First-principles data

According to hybrid DFT (HSE06), Mg2Sc3Pd4 in P-3m1, No. 164 has an average DOS within approximately ±0.2 eV of the Fermi level of 0.572 states/eV per atom.
At the hybrid DFT (HSE06) level, CaZn2Bi2 in P-3m1 shows an average DOS within approximately ±0.2 eV of the Fermi level of 0.032 states/eV per atom.
At the hybrid DFT (HSE06) level, a (001)-oriented YCu4 surface in I4/mmm, No. 139 (6.7 Å film) shows an average DOS within approximately ±0.2 eV of the Fermi level of 0.322 states/eV per atom.
According to rVV10, a (11-20)-oriented SrNiCu2 surface in R3m, No. 160 (10.3 Å film) has an average DOS within approximately ±0.2 eV of the Fermi level of 0.540 states/eV per atom.
According to DFT (LDA), Au2AgIn in I-4m2, No. 119 has an average DOS within approximately ±0.2 eV of the Fermi level of 0.294 states/eV per atom and an average electron speed at the Fermi level of 10.79 10⁵ m/s.
At the DFT (LDA) level, a (110)-oriented Ti2VSn surface in P4/mmm, No. 123 (11.7 Å film) shows an average DOS within approximately ±0.2 eV of the Fermi level of 1.169 states/eV per atom.
According to BEEF-vdW, Sr4Au2N in I4/mmm, No. 139 has an average DOS within approximately ±0.2 eV of the Fermi level of 0.464 states/eV per atom.
According to DFT-PBEsol, the (11-20) surface of Hf4AuGeN2 in P-6m2 (8.0 Å film) has an average DOS within approximately ±0.2 eV of the Fermi level of 0.531 states/eV per atom.
At the r²SCAN+D3(BJ) level, a two-dimensional crystal of Ti2VSe6 in C2/m, No. 12 (1 layer) shows an average DOS within approximately ±0.2 eV of the Fermi level of 0.360 states/eV per atom, a spin polarisation of the electronic states near the Fermi level of 69.82 % and a maximum local spin moment of 1.458 μB.
At the DFT (r2SCAN) level, a (100)-oriented TiTa surface in P4/nmm, No. 129 (8.2 Å film) shows an average DOS within approximately ±0.2 eV of the Fermi level of 1.300 states/eV per atom.
At the r²SCAN+SOC level, a (10-10)-oriented Y3RhIn2Al3 surface in P-62m, No. 189 (18.5 Å film) (remark: doubtful) shows an average DOS within approximately ±0.2 eV of the Fermi level of 0.589 states/eV per atom.
At the DFT (r2SCAN) level, a (010)-oriented Sr2Ag2In surface in C2/c, No. 15 (6.1 Å film) (remark: doubtful) shows an average DOS within approximately ±0.2 eV of the Fermi level of 0.578 states/eV per atom.
At the DFT (r2SCAN) level, a (001)-oriented Sc2Zr2N3 surface in C2/m, No. 12 (5.4 Å film) shows an average DOS within approximately ±0.2 eV of the Fermi level of 0.788 states/eV per atom.
According to mBEEF, a (110)-oriented NbRu2Fe surface in P4/mmm, No. 123 (4.4 Å film) has an average DOS within approximately ±0.2 eV of the Fermi level of 1.078 states/eV per atom, a spin polarisation of the electronic states near the Fermi level of 2.42 % and a maximum local spin moment of 3.185 μB.
According to HSE06+D3(BJ), a two-dimensional crystal of HfTaSnSe6 in Cm, No. 8 (1 layer) has an average DOS within approximately ±0.2 eV of the Fermi level of 0.186 states/eV per atom.
According to hybrid DFT (HSE06), a thin (001)-oriented layer of ZrPdIn2 (about 10 Å thick (on the ordered crystal's own axes), with Al for the outermost In) has an average DOS within approximately ±0.2 eV of the Fermi level of 0.399 states/eV per atom.
According to hybrid DFT (HSE06), the (110) surface of ZrTiPd2 in P4/mmm (10.8 Å film) has an average DOS within approximately ±0.2 eV of the Fermi level of 0.728 states/eV per atom.
At the DFT-PBEsol level, a (100)-oriented BaVAs2O8 surface in C2/m, No. 12 (12.3 Å film) shows an average DOS within approximately ±0.2 eV of the Fermi level of 0.153 states/eV per atom, a spin polarisation of the electronic states near the Fermi level of -89.32 % and a maximum local spin moment of 0.157 μB.
At the DFT (LDA) level, a (10-11)-oriented Li2UN2 surface in P-3m1, No. 164 (10.5 Å film) shows an average DOS within approximately ±0.2 eV of the Fermi level of 1.069 states/eV per atom, a spin polarisation of the electronic states near the Fermi level of 65.99 % and a maximum local spin moment of 1.329 μB.
At the DFT-PBEsol level, Hf2Zn3 in Cmcm shows an average DOS within approximately ±0.2 eV of the Fermi level of 0.801 states/eV per atom, a VRH shear modulus G of 68.56 GPa, a Young's modulus (Voigt–Reuss–Hill average) of 173.0 GPa, a ν_VRH of 0.262, a polycrystalline P-wave velocity of 4.414 km s⁻¹ and a polycrystalline shear wave velocity of 2.507 km s⁻¹.
At the HSEsol level, LaAu2ZnGa2 in P-3m1 shows an average DOS within approximately ±0.2 eV of the Fermi level of 0.384 states/eV per atom.
At the hybrid DFT (HSE06) level, Co2Pt4Ni3 in C2/m, No. 12 shows an average DOS within approximately ±0.2 eV of the Fermi level of 0.333 states/eV per atom, a spin polarisation of the electronic states near the Fermi level of -27.10 % and a maximum local spin moment of 2.324 μB.
According to r²SCAN+SOC, a two-dimensional crystal of NbSeTe in R3m, No. 160 (1 layer) has an average DOS within approximately ±0.2 eV of the Fermi level of 0.965 states/eV per atom.
At the HISS level, a (110)-oriented ordered Zr0.8Ti0.2C surface in I4/mmm, No. 139 (9.2 Å film) shows an average DOS within approximately ±0.2 eV of the Fermi level of 0.077 states/eV per atom.
According to hybrid DFT (HSE06), the (100) surface of Ti2IrSi2 in P4/mbm (6.1 Å film) has an average DOS within approximately ±0.2 eV of the Fermi level of 0.545 states/eV per atom.
At the WC level, a (101)-oriented La4PdNi surface in P4/mcc, No. 124 (4.7 Å film) shows an average DOS within approximately ±0.2 eV of the Fermi level of 1.387 states/eV per atom.
According to vdW-DF2, a thin (100)-oriented layer of Au2Ag12In5 (about 13 Å thick (on the ordered crystal's own axes), with Sn for the outermost In) has an average DOS within approximately ±0.2 eV of the Fermi level of 0.345 states/eV per atom.
At the hybrid DFT (HSE06) level, a (010)-oriented TiNbMoCo surface in Imm2, No. 44 (8.5 Å film) shows an average DOS within approximately ±0.2 eV of the Fermi level of 0.769 states/eV per atom.
At the v2-sregTM level, the (10-10) surface of La2Rh3Zn in P63/mmc (4.8 Å film) shows an average DOS within approximately ±0.2 eV of the Fermi level of 1.022 states/eV per atom.
At the r²SCAN+rVV10 level, Au3Ag4 in C2/m, No. 12 shows an average DOS within approximately ±0.2 eV of the Fermi level of 0.252 states/eV per atom.
According to MVS, LaIrSb in P-62m, No. 189 has an average DOS within approximately ±0.2 eV of the Fermi level of 0.465 states/eV per atom.
According to DFT (LDA), the (10-10) surface of SrPtZn in P-62m (6.3 Å film) has an average DOS within approximately ±0.2 eV of the Fermi level of 0.332 states/eV per atom.